Simulation summary

Calculations on In8IrO8 [Fm-3m] with r2SCAN yield an In 5s orbital occupancy per atom of 0.8, an occupied In 5s band centre relative to E_F of -4.65 eV, an In 5p orbital occupancy per atom of 1.0, an occupied In 5p band centre relative to E_F of -3.17 eV, an Ir 5d orbital occupancy per atom of 8.2 and an occupied Ir 5d band centre relative to E_F of -1.30 eV.